Calculated properties

compound, space group, functional, formation energy [eV per atom]
NaSrAlH6, F-43m, PET-OMAD-S+D3(BJ) (machine-learned potential), -0.38